First-principles data

formula; space group; functional; net magnetic moment μ [Bohr magnetons per atom]
Li₂SiN₂; No. 72; DFT (r2SCAN); 0.0